Calculated properties

With PET-OMAD-S (machine-learned potential), we obtain for chalcopyrite MgSiSb2 a K0 of 45 GPa.
Calculations on MgAg2SnS4 in I-42m with SevenNet-l3i5 (machine-learned potential) yield a K0 of 51 GPa.